DFT results

At the r²SCAN level, Y3Pd2Ga7 (Cmmm, orthorhombic) shows a real permittivity ε′ at 633 nm of -8.3 and an absorptive part ε2 of the complex permittivity for 633 nm light of 20.